[r²SCAN] Mg at the Σ9 (114)[1-10] symmetric tilt grain boundary in fcc Cu, substituting on the most compressed Cu site, one solute atom per 1.08 nm² (remark: this method missed its lab check): solute segregation energy, referenced to a substitutional site in bulk Cu (negative values favour segregation) = 0.10 eV